DFT results

## bare Cu(111) slab, reaction RuO4 → RuO3* + O* at a full inhibitor layer of methanesulfonic acid (bound by MeSO3H → CH3SO3* + ½ H2; 5.4 per nm²), less one molecule per cell,, lateral cell area: 1.48 nm²
r2SCAN+rVV10 results
remark: the inhibitors move aside, over an unknown barrier; the reference layer relaxed to a lower form
qB(reacting Cu, TS) from Bader charge analysis: 0.26 e
qB(reacting Ru, TS) from Bader charge analysis: 1.65 e
qB(reacting O, TS) from Bader charge analysis: -1.00 e